First-principles data

* ScInN<sub>2</sub> [P3m1, no. 156], superlattice with a 1 + 1 repeat: PET-OMAD-S (machine-learned potential) K<sub>0</sub> 140 GPa
* Ba<sub>2</sub>F<sub>2</sub>BrCl [P2<sub>1</sub>/m, no. 11], superlattice with a 2 + 2 repeat: DFT (PBEsol) K<sub>0</sub> 46 GPa
* InGaPAs [Pmm2, no. 25], superlattice with a 3 + 3 repeat: r2SCAN meta-GGA K<sub>0</sub> 70 GPa
* Mn<sub>3</sub>Fe<sub>3</sub>Sn<sub>2</sub> [P-6m2, no. 187]: MACE-MPA-0 (machine-learned potential) K<sub>0</sub> 73 GPa